{"compound": "Sb2SeTe2", "space_group": "R3m", "system": "sheet, 2-layer slab", "method": "PBE+D3(BJ)", "cleavage energy [J m-2]": 0.50}
{"compound": "InSb3Te6", "space_group": "Cm", "system": "sheet, 2-layer slab", "method": "LDA", "cleavage energy [J m-2]": 0.40}
{"compound": "Hf2TiSnS8", "space_group": "Cm", "system": "sheet, layer count 1", "method": "PET-OMat-S+D3(BJ) (machine-learned potential)", "cleavage energy [J m-2]": 0.39}
{"compound": "WMoS3Se", "space_group": "Pm", "system": "sheet, 2-layer slab", "method": "PBE+D3(BJ)", "cleavage energy [J m-2]": 0.58}